DFT results

DFT-r2SCAN run on T′-phase CuLa2O4 finished: mass density = 6.64 g/cm3, decomposition energy ΔE_d (compound minus competing phases) = -6 meV atom⁻¹, electronic density of states at the Fermi level N(E_F) = 0.11 per eV per atom [observed: CuLa2O4 (Cmce): density 7.03 g/cm³ (single crystal, annealed in N2)]
DFT-r2SCAN run on NaZnSb (space group P4/nmm), (103) surface finished: electron work function = 3.4 eV
DFT-r2SCAN run on Ba2S3Zn (space group #62) finished: largest eigenvalue of κ_lat (r2SCAN, phonon BTE, T = 300 K) = 2.14 W/(m K)
DFT-r2SCAN run on Cu8Ni4Y (space group #139), (110) surface, no spin finished: γ_surf = 1.9 J/m2
r2SCAN+U run on Cu2CoSiO5 (space group C2/m) finished: formation energy = -1.7 eV/atom
AMSET, without screening, in r2SCAN with spin-orbit coupling run on BeHgTe2 (space group #122), temperature: 900, carriers: electrons, doping: 19 finished: AMSET-predicted Seebeck coefficient α at 900 K for 10¹⁹ cm⁻³ electron doping = -462 uV/K
DFT-r2SCAN run on Ti4Co7Si6 (space group Im-3m) finished: electron–phonon coupling constant times mean square phonon energy (r2SCAN, including any spin–orbit correction) = 288 meV², Allen–Dynes logarithmic average frequency = 25.9 meV
DFT-r2SCAN run on BaCu3Se3 (space group #71), (103) surface finished: electron work function = 4.4 eV
DFT-r2SCAN run on Heusler Co2MnSi (space group #225) finished: mass density = 7.67 g/cm3, decomposition energy ΔE_d (compound minus competing phases) = -67 meV atom⁻¹, crystal binding energy relative to isolated atoms = 4.81 eV/atom, electronic density of states at the Fermi level N(E_F) = 0.28 per eV per atom
DFT-r2SCAN run on Pd3Se8 (space group #148), (21-31) surface finished: γ_surf = 0.4 J/m2
r2SCAN+rVV10 run on CuSe7SnTb3 (space group #173) finished: mean atomic volume = 24 Å3/atom
r2SCAN+rVV10 run on Zn5In2Te8 (space group I-4m2) finished: mass density = 5.70 g/cm3, decomposition energy ΔE_d (compound minus competing phases) = 10 meV atom⁻¹, crystal binding energy relative to isolated atoms = 2.74 eV/atom
r2SCAN+rVV10 run on KS8Sn4 (space group #12) finished: plasma frequency along the b axis = 2.80 eV, ħω_p,c = 1.77 eV, intraband plasma frequency maximised over crystal directions = 2.80 eV
DFT-r2SCAN run on GeO (space group #19) finished: mass density = 4.74 g/cm3, decomposition energy ΔE_d (compound minus competing phases) = 186 meV atom⁻¹, crystal binding energy relative to isolated atoms = 4.51 eV/atom
DFT-r2SCAN run on CoNi2Sc4 (space group #139) finished: intermediate-to-maximum principal plasma frequency ratio = 1, solar absorption efficiency of a flat surface = 47 %, visible light transmission (VLT) at 200 nm film thickness = 0.00 %, localized surface plasmon resonance quality factor −ε_1/ε_2 at 555 nm = 0.00, reflectance at 555 nm = 41 %, difference in reflectivity between polarization directions at a wavelength of 555 nm = 0 points
DFT-r2SCAN run on Pd5Se8 (space group #216) finished: modulus of rigidity (G) = 14 GPa, Young's modulus of elasticity = 38 GPa